First-principles data

[PBEsol] In4Sn in C2/m, Al substituting for Sn, 1 in 6: substitution energy = 0.22 eV
[PET-OMat-S (machine-learned potential)] Ba₂TiNbO₆ in Fm3̄m, cadmium-for-titanium substitution, 1 in every 4 substituted: substitution energy = 4.77 eV
[LDA] NiZn6 in Cmcm, Cd substituting for Zn (next to 2 Ni and 7 Zn), 1 in 24 (remark: doubtful: it includes the strain energy of another functional's geometry): substitution energy = 0.24 eV
[r²SCAN+D3(BJ)] WMoSSe3 in Pmm2, P substituting for S, 1 in 8: substitution energy = 1.78 eV
[HSE06] Zr₃GeO₈ in I4̄2m, silver-for-germanium substitution, 1 in every 4 substituted: substitution energy = 9.01 eV
[HSE06] SrTiF₅ in C2/c, zirconium-for-titanium substitution, 1 in every 4 substituted (remark: doubtful: it includes the strain energy of another functional's geometry): substitution energy = 0.87 eV
[OFR2] AlB2-type NbB₂ in P6/mmm, magnesium-for-niobium substitution, 1 in every 8 substituted (remark: doubtful: it includes the strain energy of another functional's geometry): substitution energy = 1.02 eV
[optB88-vdW] Pt₂In₃ in P3̄m1, arsenic-for-platinum substitution, 1 in every 12 substituted (remark: doubtful: it includes the strain energy of another functional's geometry): substitution energy = 1.73 eV
[r²SCAN] NaPd₃Ge₂ in Imma, gold-for-palladium substitution (site 2 of 2), 1 in every 18 substituted: substitution energy = 0.91 eV
[LDA+SOC] InGa₂AlAs₄ in I4̄2m, germanium-for-gallium substitution, 1 in every 10 substituted (remark: doubtful: it includes the strain energy of another functional's geometry): substitution energy = 1.29 eV
[MACE-MPA-0 (machine-learned potential)] Pd9NiSn2 in P4/mmm, Pb substituting for Sn, 1 in 4: substitution energy = 0.93 eV
[r²SCAN] monoclinic Ba₂TiO₄, lutetium-for-titanium substitution, 1 in every 4 substituted: substitution energy = 3.65 eV
[r²SCAN+rVV10] half-Heusler ScRhTe, palladium-for-rhodium substitution, 1 in every 8 substituted: substitution energy = 1.10 eV
[PBEsol] Hf2Ge in I4/mcm, K substituting for Hf, 1 in 16: substitution energy = 5.12 eV
[SevenNet-l3i5+D3(BJ) (machine-learned potential)] Sc₃Al₂N₅ in R3̄m, carbon-for-nitrogen substitution (site 3 of 3), 1 in every 20 substituted: substitution energy = 3.47 eV
[SevenNet-l3i5 (machine-learned potential)] Ti2Pd2InGa in P-6m2, Zr substituting for Ti, 1 in 12: substitution energy = -0.29 eV
[LDA] TlSe-type InGaTe₂, rhodium-for-gallium substitution, 1 in every 8 substituted (remark: doubtful: it includes the strain energy of another functional's geometry): substitution energy = 1.57 eV
[r²SCAN+SOC] HfWTi2C4 in R-3m, N substituting for C (next to 3 Hf and 3 Ti), 1 in 16: substitution energy = -2.02 eV
[PET-OMat-S (machine-learned potential)] double perovskite MgLa₂GeO₆, strontium-for-lanthanum substitution, 1 in every 6 substituted: substitution energy = 3.01 eV
[PET-OMat-S+D3(BJ) (machine-learned potential)] BiSeI in Pnma, tellurium-for-iodine substitution, 1 in every 8 substituted: substitution energy = 1.51 eV
[PET-OMat-S+D3(BJ) (machine-learned potential)] zinc-blende GaN, vanadium-for-gallium substitution, 1 in every 16 substituted: substitution energy = 0.63 eV
[r²SCAN] HfFePd₆ in P6₃/mmc, gold-for-palladium substitution (site 2 of 2), 1 in every 24 substituted: substitution energy = 0.28 eV
[PET-OMAD-S (machine-learned potential)] ZrCuAl2 in P4/mmm, Ga substituting for Al, 1 in 16: substitution energy = -0.14 eV
[PBEsol] MgCd₅HgTe₇ in P1, arsenic-for-tellurium substitution (site 5 of 7), 1 in every 14 substituted: substitution energy = 1.42 eV